When Mo(CO)2(NO)* → Mo(CO)2* + NO* on Mo(321) is calculated with rev-vdW-DF2 (remark: the saddle has no imaginary mode on a rigid slab), the Mo–N distance in the transition state, breaking bond is 3.32 Å, the net Bader charge of the adsorbate at the transition state is -3.44 e and the ZPE correction to the forward barrier is -0.01 eV.
When Mo(N(CH3)2)(NH3)* → Mo(NH3)* + N(CH3)2* on the Mo/N-terminated β-Mo2N(001) surface is calculated with rev-vdW-DF2, the Mo–N distance in the transition state, breaking bond is 3.23 Å, the ν_imag of the transition state (magnitude, slab frozen) is 84 cm^-1, the net Bader charge of the adsorbate at the transition state is -0.28 e and the ZPE correction to the forward barrier is -0.07 eV.